First-principles data

When rock-salt HfC (Fm-3m) is calculated with PBEsol, the Poisson's ratio (Hill average) is 0.199, the longitudinal speed of sound in a polycrystal is 6.302 km/s, the transverse speed of sound in a polycrystal is 3.862 km/s and the elastic Debye temperature is 549.7 K. In the lab, it shows a Poisson's ratio of 0.18 (cubic) and a Debye temperature of 461 K (NaCl type, 298 K, diffraction, X-ray Debye-Waller factors).
When B1 TiC is calculated with LAK, the Poisson's ratio (Hill average) is 0.203, the longitudinal speed of sound in a polycrystal is 10.33 km/s, the transverse speed of sound in a polycrystal is 6.304 km/s and the elastic Debye temperature is 951.1 K. Experiment gives it a Poisson's ratio of 0.19 (ceramic, 298 K, hot-pressed, pulse echo overlap), a longitudinal speed of sound of 10.09 km/s (ceramic, 96% dense, pulse-echo ultrasonic), a transverse speed of sound of 6.1 km/s (ceramic, 96% dense, pulse-echo ultrasonic) and a Debye temperature of 923 K.